Calculated properties

According to r2SCAN+D3(BJ), O1-NiO2 (-0.8% uniaxial strain along [1-100]) (remark: without LO-TO splitting) has a highest zone-center phonon frequency of 686 cm⁻¹.
At the DFT (PBEsol) level, hexagonal GeNbNi in P-62m, No. 189 shows a formation energy of -0.51 eV per atom.
According to MACE-MPA-0 (machine-learned potential), TaNi2Ag in P4/mmm has a volume of 14.6 Å³ per atom.
According to HSEsol, tetragonal In2Pt3W in P4/mmm, No. 123 (remark: without LO-TO splitting) has a highest zone-center phonon frequency of 168 cm⁻¹.
At the r2SCAN+D3(BJ) level, In2SMoO8 in Cmmm shows a mean electron effective mass of 0.95 electron masses.
According to r2SCANh, tetragonal ordered Ga0.5Al0.5N in I-42d, No. 122 has a calculated smallest direct gap of 4.148 eV.
According to r2SCAN+D3(BJ), trigonal HfNb2S6 in P-31m, No. 162 has a formation energy of -1.42 eV per atom.
At the HSE06 hybrid DFT level, Pb3HgSe2Te2 in R3m shows a formation energy of -0.40 eV per atom.